{"formula": "fluorine-terminated silicon (100) in the 2×1 reconstruction (one F at each end of every dimer)", "case": "recoil ejection of Si from the surface, Si launched straight out along the surface normal, E_recoil = 13.61 eV, 4×Si-Si bonds, 2.71 Å under the highest atom, A = 1.18 nm², T = 0 K, one run", "xc": "r2SCAN molecular dynamics", "magnetic moment within the Si's atomic spheres (at 55.36 fs) [μB]": 0.27, "magnetic moment within the Si's atomic spheres (at 67.39 fs) [μB]": 0.32, "magnetic moment within the Si's atomic spheres (at 78.66 fs) [μB]": 0.36, "magnetic moment within the Si's atomic spheres (at 93.81 fs) [μB]": 0.49, "magnetic moment within the Si's atomic spheres (at 110.54 fs) [μB]": 0.53}
{"formula": "fluorinated monoclinic HfO2(001), with 7.6 bridging F per nm², then modified (added HF: 0.9 per nm²)", "case": "recoil ejection of F from the surface, fluorine at the very top of the slab, attached through 1 F–Hf bond, recoiling perpendicularly outward, 0 K, 1.06 nm² cell", "xc": "r²SCAN", "length of its F-Hf bond to the surface (before the kick) [Å]": 1.92, "Bader charge of the kicked F (before the kick) [e]": -0.69, "mean Bader charge of the Hf bonded to it (before the kick) [e]": 2.72}
{"formula": "zinc-blende ZnS", "sg": "F-43m", "case": "Au on Zn's site, net spin 1 μB at charge 0 and 0 μB at charge -1", "xc": "HSE06", "remark": "such energies were too low in their lab check", "vertical emission energy if radiative (electron capture at charge 0) [eV]": 2.06, "vertical photoionization energy (electron release from charge -1) [eV]": 2.66, "vertical emission energy if radiative (hole capture at charge -1) [eV]": 0.71, "vertical photoionization energy (hole release from charge 0) [eV]": 1.32}
{"formula": "bare monoclinic ZrO2(-111)", "case": "reaction InMe3 → InMe2* + Me* (dissociative adsorption), in-plane supercell area of 1.33 nm²", "xc": "r2SCAN+rVV10", "remark": "this method missed its lab check on barriers; the saddle may be that of another motion", "activation barrier (from the adsorbed state) [eV]": 0.36, "transition-state energy (relative to the separated reactants) [eV]": -1.13, "reverse barrier [eV]": 0.13}
{"formula": "gaseous HfF3(NH3)", "case": "name: amminetrifluorohafnium", "xc": "binary-encounter-Bethe (BEB) theory on G0W0 levels//ωB97X-D3(BJ)", "remark": "not checked against measurements", "electron-impact ionization rate coefficient (Maxwellian electrons, kT = 2 eV) [m³/s]": 6.4e-16, "electron-impact ionization rate coefficient (Maxwellian electrons, kT = 3 eV) [m³/s]": 3.1e-15, "electron-impact ionization rate coefficient (Maxwellian electrons, kT = 5 eV) [m³/s]": 1.5e-14, "electron-impact ionization rate coefficient (Maxwellian electrons, kT = 10 eV) [m³/s]": 7e-14}
{"formula": "α-cristobalite SiO2(101) slab bearing 4.9 single silanols (≡Si-OH) per square nanometer of surface", "case": "band of the bend of CH bonded to two C and Ru (mixed with the Si-O stretch of OH bonded to Ru and Si; the 5th highest in wavenumber of 5 such; 7 modes per cell) at the reacting site before the step O-Ru(C5H5)* + H2O → O-Ru(OH)* + CpH (earlier: RuCp2 binds at O-H and loses Cp as CpH), in-plane cell area of 1.6 nm²", "xc": "rev-vdW-DF2", "remark": "not checked against measurements", "infrared intensity (per cell, field normal to the surface) [km/mol]": 83}
{"formula": "adsorbate-free Mo(110)", "case": "band of the Mo-O stretch of O bonded to C and three Mo (mixed with the skeletal bend at Mo bonded to 10 Mo and O; the lower in wavenumber of 2 such; one mode per cell) at the reacting site before the step OMe* + H* → MeOH (earlier: MeOH dissociates at a bond to H), in-plane cell area of 1.1 nm²", "xc": "r2SCAN+rVV10", "remark": "not checked against measurements", "infrared intensity (per cell, field normal to the surface) [km/mol]": 0.1}
{"formula": "amorphous InGaZnO4 with 6.9 OH per nm²", "case": "loss peak (mostly the bend of OH bonded to In and Zr) in the infrared difference spectrum (after less before, reacting groups only, field normal to the surface, 20 cm-1 line width) of the step O-ZrCl3* + H2O → O-ZrCl2(OH)* + HCl (earlier: ZrCl4 binds at O-H and loses Cl as HCl), 1.2 nm² cell", "xc": "r2SCAN+rVV10", "remark": "not checked against measurements; one small patch, and a learned potential made the glass; other bonds also changed, which the equation doesn't show; the product may have lower forms", "infrared intensity lost (per cell, as that of one line of the same height) [km/mol]": 16}
{"formula": "bare β-Si3N4(10-10)", "case": "C atom (in C2H5Zn; bonded to 3 H and C) of reacted ZnEt2 (split into C2H5Zn (on N) and C2H5 (on Si)), coverage 0.76 per nm²", "xc": "r2SCAN+rVV10", "remark": "other products may be lower", "shortest bond length C-H [Å]": 1.09, "longest bond length C-H [Å]": 1.10, "bond length C-C [Å]": 1.53, "height above the adsorbate-free surface's top heavy atom [Å]": 3.3}
{"formula": "bare La2O3(0001) in its hexagonal phase", "case": "band of the antisymmetric deformation of CH3 bonded to Si (6 modes per cell) at the reacting site after the step SiMe3(NMe2) → SiMe3* + NMe2*, in-plane cell area of 1.2 nm²", "xc": "PBEsol", "remark": "such values missed their lab check in r2SCAN+rVV10; the product may have lower forms", "harmonic wavenumber (intensity-weighted mean) [cm-1]": 1386}
{"formula": "wurtzite gallium nitride", "sg": "P6_3mc, #186", "case": "Mn_Ga–Mg_Ga center, charge +1, spin 1, about Cs symmetry, nucleus: Mg with 4 N at 2.02 to 2.14 Å, part of the defect, 3.19 Å from the atom with the most spin", "xc": "DD-PBE0 on HSE06 geometries", "remark": "the isotropic part lacks core polarization", "isotropic ²⁵Mg hyperfine coupling a [MHz]": -1.01, "axial ²⁵Mg hyperfine coupling b (A∥ = a + 2b) [MHz]": -0.19}
{"formula": "bare GaP(110) surface", "case": "reaction Te (adatom) + P (top layer) → Te (top layer) + P (adatom) (an adatom's exchange into the top layer), A = 1.25 nm² per surface cell", "xc": "r2SCAN+rVV10", "remark": "not checked against measurements", "reaction energy [eV]": 0.58}
{"formula": "CHF3 adsorbed on bare wurtzite-phase ZnO(10-10)", "case": "adsorbed without dissociation, 0.75/nm²", "xc": "r2SCAN+rVV10", "net Bader charge on the adsorbate [e]": -0.02, "vacuum level shift on adsorption [eV]": -0.04}
{"formula": "Pt(111)-electrode/monoclinic HfO2(010)/Pt(111)-electrode structure", "case": "Hf atom (bonded to 5 O at 1.98 to 2.24 Å and 2 Pt at 3.03 to 3.06 Å; 3.6 Å from the defect's centre; 3.0 Å into the monoclinic HfO2(010) from the electrode's outer plane) at C on O's site (1.3 Å outside the electrode's outer plane) in a stack", "xc": "r2SCAN ΔSCF", "remark": "atoms' shifts narrowly missed their lab check; one small model of the interface; atoms move off their sites; the oxide's binding energies are probably too high", "difference of the Hf 4f binding energy from that of gaseous HfF4 (the solid's counted from the Fermi level, and the gas's from the vacuum level) [eV]": -9.02}
{"formula": "ZnSnO3 (amorphous)", "case": "reaction Sn-O + H2 → Sn-H + H-O of one molecule with one Sn-O bond, minimum encountered when sampling such bonds", "xc": "rev-vdW-DF2 on r2SCAN+rVV10 geometries", "remark": "barely checked against measurements; a learned potential made the glass; probably about 0.2 eV too low, to judge by coupled cluster on molecules; the search is unsure in glasses with a metal; reducing the cations instead may be far more favourable; the molecule may have easier ways to react; the attacked bond doesn't fully break; the energy may include a settling of the glass; a higher saddle may lie on the way", "transition-state energy (relative to the free gas and the empty glass) [eV]": 1.04}
{"formula": "2-atom Re cluster on the Ag(111) surface", "case": "most favorable stacked or standing-up configuration", "xc": "r2SCAN+rVV10", "shortest Re-Re distance within the cluster [Å]": 2.11, "shortest distance to a surface Ag atom [Å]": 2.63, "net Bader charge on the cluster [e]": 0.24, "net Hirshfeld spin moment on the cluster [μB]": 1.3, "adhesion energy against the free cluster frozen in this shape (positive if bound) [eV]": 2.88}
{"formula": "P21/c monoclinic phase of ZrO2 with La dopants on 12.5% of cation sites and W co-dopants on 6.25%", "case": "zero stress, one Zr26La4W2O64 special quasirandom structure (SQS)", "xc": "PBEsol", "remark": "not checked against measurements; the monoclinic phase is strongly distorted", "energy relative to the polar Pca21 phase [meV per formula unit]": -35.4}
{"formula": "surface obtained by adding 6.7 Cl atoms per nm² to bare Al(110)", "case": "recoil ejection of Cl from the surface, chlorine at the very top of the slab, attached through 1 Cl–Al bond, recoiling perpendicularly outward, 0 K, 0.90 nm² cell", "xc": "RPBE on r2SCAN geometries", "remark": "the same calculation in r2SCAN missed its lab check on differences between elements' cohesive energies", "frozen-atom removal energy (to take neutral Cl far away with every atom frozen) [eV]": 3.38}
{"formula": "beta-gallium oxide", "case": "Pd_Ga defect, 1×10²⁰ defects per cm³ on octahedral gallium sites, each of charge +1, ignoring scattering by free electrons and holes, mean over crystal directions", "xc": "r2SCAN + T-matrix and Boltzmann transport", "remark": "this method missed its lab check on dopants that give free carriers; the defect's scattering is probably a little low", "lattice thermal conductivity at 300 K (with only the defect's force-constant change) [W/(m K)]": 17.7}
{"formula": "adsorbate-free Ru(0001)", "case": "band of the symmetric Ru-C stretch of CH2 bonded to C and three Ru (mixed with the skeletal bend at Ru bonded to C and 9 Ru; one mode per cell) at the reacting site after the step ZnEt2 → ZnEt* + Et*, in-plane cell area of 1.0 nm²", "xc": "rev-vdW-DF2", "remark": "not checked against measurements; the product may have lower forms", "infrared intensity (per cell, field normal to the surface) [km/mol]": 0.1}
{"formula": "gaseous Hf(O)H", "case": "name: hydridooxohafnium", "xc": "r2SCAN-D4//ωB97X-D3(BJ)", "adiabatic electron affinity [eV]": 1.23}
{"formula": "the reaction Ru(acac)2(CO)* → Ru(acac)2* + CO* on Al/Ru-terminated RuAl(110)", "case": "acac: acetylacetonate", "xc": "optB88-vdW//rev-vdW-DF2", "remark": "the same calculation in rev-vdW-DF2 missed its lab check; the barrier may be too low, as DFT didn't follow the whole path", "activation barrier from the adsorbed reactant [eV]": 0.82}
{"formula": "the gas-phase protolysis AlH(CH3CH(CH3)O)(CH3) + H2 → AlH2(CH3CH(CH3)O) + CH4", "xc": "PBE0-D3(BJ)//ωB97X-D3(BJ)", "remark": "the same calculation in ωB97M-V missed its lab check on activation energies", "activation enthalpy at 298 K (from separated reactants, singlet path) [kJ/mol]": 114.9}
{"formula": "hexagonal palladium silicide", "sg": "P-62m, #189", "case": "Fe2P-type, (01-10)[0001] shear, other stress components relaxed", "xc": "r²SCAN", "remark": "past the first instability in r2SCAN", "true shear stress (at 18.4% shear strain) [GPa]": 10.5, "true shear stress (at 19.2% shear strain) [GPa]": 7.93, "true shear stress (at 21% shear strain) [GPa]": 4.62}